Calculated properties

crystal, system, functional, remark, core-level Hf 4f7/2 binding-energy shift (relative to the substrate's own line) [eV]
"fluorinated monoclinic HfO2(-111), with 18.3 F per nm²", "surface Hf atom (bonded to 4 O and 4 F; 2.4 Å below the adsorbate-free surface's top heavy atom) beside reacted AlHMe2 (split into CH3Al (on F) and CH4 (with no bond to the surface)), coverage 0.76 per nm²", PBEsol ΔSCF on r2SCAN+rVV10 geometries, "its lab check passed, but had no case like this; the surface is metastable, as it has a lower form; other products may be lower; less sure, as electrons probably drifted into a level that the hole pulls down; less sure for a transition metal in a compound", -0.63